Computed values

crystal, symmetry, case, method, remark, result
trigonal Lu3AsS2, P-3m1, -, LDA+SOC, -, mean density of states in a window of roughly ±0.2 eV centred on EF 0.359 states/eV per atom
rhombohedral Ta2Ti3Mn, R-3m, -, DFT (r2SCAN), -, mean density of states in a window of roughly ±0.2 eV centred on EF 0.831 states/eV per atom
Pd2AgSn, Fm-3m, -, AM05, -, mean density of states in a window of roughly ±0.2 eV centred on EF 0.388 states/eV per atom; mean carrier speed at the Fermi energy 9.277 10⁵ m/s
C54 TiGe2, Fddd, -1% axial strain in the [001] direction, hybrid DFT (HSE06), -, mean density of states in a window of roughly ±0.2 eV centred on EF 0.262 states/eV per atom; ΔE vs. the undeformed cell 1.155 meV atom⁻¹; longitudinal stress in uniaxial tension (+) or compression (−) -2.790 GPa
trigonal SrRuIrSe6, P312, -, PBEsol+SOC, -, mean density of states in a window of roughly ±0.2 eV centred on EF 0.476 states/eV per atom
rock-salt InSe, -, -, r2SCAN+D3(BJ), -, mean density of states in a window of roughly ±0.2 eV centred on EF 0.479 states/eV per atom; mean carrier speed at the Fermi energy 8.468 10⁵ m/s
tetragonal Nb2Pt, I4/mcm, external pressure of 12 GPa, DFT (LDA), -, mean density of states in a window of roughly ±0.2 eV centred on EF 0.949 states/eV per atom
tetragonal ordered W0.5Mo2.5Al, P-4m2, -, DFT (r2SCAN), -, mean density of states in a window of roughly ±0.2 eV centred on EF 0.439 states/eV per atom
TiIn, P21/m, -, DFT (PBEsol), doubtful: it relaxed to a cell whose proportions differ from the given one's by over 8%, mean density of states in a window of roughly ±0.2 eV centred on EF 1.093 states/eV per atom; mean carrier speed at the Fermi energy 2.313 10⁵ m/s; direction-averaged Drude plasma frequency 3.419 eV; orientationally averaged ρλ figure of merit 13.01 10⁻¹⁶ Ω m²
monoclinic ordered MoSi0.5Ge0.5, P2/m, -, hybrid DFT (HSE06), -, mean density of states in a window of roughly ±0.2 eV centred on EF 0.619 states/eV per atom; mean carrier speed at the Fermi energy 6.342 10⁵ m/s
cubic Rh7Co, Fm-3m, -, DFT (r2SCAN), not the ground state, mean density of states in a window of roughly ±0.2 eV centred on EF 1.114 states/eV per atom; spin polarization near EF -8.13 %; highest spin moment of any atom 2.326 Bohr magnetons
hexagonal Fe3MgSn2, P6/mmm, -, DFT (r2SCAN), -, mean density of states in a window of roughly ±0.2 eV centred on EF 0.624 states/eV per atom; spin polarization near EF -58.26 %; highest spin moment of any atom 2.507 Bohr magnetons
BaHfSb2, R-3m, on the lattice of BaHfAs2, DFT (LDA), -, mean density of states in a window of roughly ±0.2 eV centred on EF 0.238 states/eV per atom; mean carrier speed at the Fermi energy 6.411 10⁵ m/s
tetragonal HfZnAl2, P4/mmm, -, DFT (PBEsol), -, mean density of states in a window of roughly ±0.2 eV centred on EF 0.255 states/eV per atom; mean carrier speed at the Fermi energy 8.179 10⁵ m/s; direction-averaged Drude plasma frequency 5.780 eV; Drude ħω_p (ab-plane component) 5.642 eV; free-carrier plasma energy in the c direction 6.046 eV; orientationally averaged ρλ figure of merit 14.11 10⁻¹⁶ Ω m²
rhombohedral SnSb, R3m, cell parameters taken from BiSb, optB86b-vdW, -, mean density of states in a window of roughly ±0.2 eV centred on EF 0.568 states/eV per atom; mean carrier speed at the Fermi energy 10.21 10⁵ m/s
monoclinic BaWAs3, C2/m, external pressure of 4.5 GPa, DFT (PBEsol), -, mean density of states in a window of roughly ±0.2 eV centred on EF 0.361 states/eV per atom
monoclinic Ga3AlN3As, Pm, "+2.4% (001) biaxial strain, out-of-plane dimension fixed", DFT (r2SCAN), -, mean density of states in a window of roughly ±0.2 eV centred on EF 0.036 states/eV per atom; ΔE vs. the undeformed cell 16.16 meV atom⁻¹; mean biaxial stress (tension positive) 7.577 GPa
LiRhTe2, P-3m1, -, DFT (r2SCAN), -, mean density of states in a window of roughly ±0.2 eV centred on EF 0.214 states/eV per atom; mean carrier speed at the Fermi energy 3.159 10⁵ m/s
orthorhombic In2B3P5, Imm2, -, DFT (PBEsol), -, mean density of states in a window of roughly ±0.2 eV centred on EF 0.110 states/eV per atom; modulus of rigidity (Hill average) 56.16 GPa; VRH Young's modulus 141.1 GPa; VRH Poisson's ratio 0.256; longitudinal wave velocity of the polycrystalline aggregate 6.235 km s⁻¹; polycrystalline transverse sound velocity 3.570 km s⁻¹
orthorhombic Zr2Nb2CO3, Cmmm, -, HSEsol, -, mean density of states in a window of roughly ±0.2 eV centred on EF 0.299 states/eV per atom
tetragonal TiPtPd2, P4/mmm, cell parameters taken from HfPtPd2, WC, "doubtful: the average over energy may be far from the value at the Fermi level itself, and can even change the other way", mean density of states in a window of roughly ±0.2 eV centred on EF 0.516 states/eV per atom; mean carrier speed at the Fermi energy 2.076 10⁵ m/s
Cd4MgTe5, R-3m, -, rev-vdW-DF2, -, mean density of states in a window of roughly ±0.2 eV centred on EF 0.421 states/eV per atom
cubic Zr6RhNi, Pm-3, -, hybrid DFT (HSE06), -, mean density of states in a window of roughly ±0.2 eV centred on EF 0.862 states/eV per atom
orthorhombic TiIr, Cmmm, "+1.5% (001) biaxial strain, out-of-plane dimension fixed", vdW-DF-C09, -, mean density of states in a window of roughly ±0.2 eV centred on EF 0.788 states/eV per atom; mean carrier speed at the Fermi energy 3.573 10⁵ m/s; ΔE vs. the undeformed cell 11.83 meV atom⁻¹; mean biaxial stress (tension positive) 8.363 GPa
rhombohedral NbO, R-3m, -, vdW-DF2, -, mean density of states in a window of roughly ±0.2 eV centred on EF 0.516 states/eV per atom; mean carrier speed at the Fermi energy 6.585 10⁵ m/s
tetragonal TiGa2Al, I4/mmm, -, DFT (LDA), -, mean density of states in a window of roughly ±0.2 eV centred on EF 0.416 states/eV per atom; mean carrier speed at the Fermi energy 4.792 10⁵ m/s
hexagonal NbPdGe, P-62m, -, MS-PBEl, -, mean density of states in a window of roughly ±0.2 eV centred on EF 0.811 states/eV per atom
hexagonal BaPtGa, P-6m2, -, DFT (LDA), -, mean density of states in a window of roughly ±0.2 eV centred on EF 0.717 states/eV per atom; mean carrier speed at the Fermi energy 4.487 10⁵ m/s
orthorhombic Ta2MoSi, Ama2, -, hybrid DFT (HSE06), "doubtful: the average over energy may be far from the value at the Fermi level itself, and can even change the other way", mean density of states in a window of roughly ±0.2 eV centred on EF 0.307 states/eV per atom
cubic Hf3ZnN, Pm-3m, -, revTPSS, -, mean density of states in a window of roughly ±0.2 eV centred on EF 0.483 states/eV per atom
Ti4AsSiN2, P-6m2, -, r2SCAN+SOC, -, mean density of states in a window of roughly ±0.2 eV centred on EF 0.447 states/eV per atom
orthorhombic AuBiOTe, Cmme, -, WC, -, mean density of states in a window of roughly ±0.2 eV centred on EF 0.030 states/eV per atom